Computed values

With r2SCAN on r2SCAN+rVV10 geometries, we obtain for reacted O3 (split into 3 × O (on Al and Ru)) on bare RuAl(110) (coverage 1.00 per nm²) (remark: other products may be lower) a work function of the adsorbate-covered surface of 5.12 eV.
Calculations on reacted EtSH (split into C2H5S (on Mo) and H (on Mo)) on Mo(110), with half a layer of O in threefold hollows (2×1) (coverage 0.89 per nm²) with r2SCAN on r2SCAN+rVV10 geometries (remark: other products may be lower) yield a work function of the adsorbate-covered surface of 4.40 eV.
With r2SCAN on r2SCAN+rVV10 geometries, we obtain for intact adsorbed HCOOH on Ru(0001) with a quarter monolayer of atomic oxygen adsorbed at hcp hollows in a (2×2) arrangement (coverage 0.99 per nm²) a work function of the adsorbate-covered surface of 4.65 eV.
Calculations on intact adsorbed AlEt3 on bare Ir(111) (coverage 0.98 per nm²) with r2SCAN on r2SCAN+rVV10 geometries (remark: partly dissociated, with a bond stretched by over 18%) yield a work function of the adsorbate-covered surface of 4.44 eV.
With r2SCAN on r2SCAN+rVV10 geometries, we obtain for intact adsorbed SiMe2(NMe2)2 on bare Cu(111) (coverage 1.14 per nm²) a work function of the adsorbate-covered surface of 2.98 eV.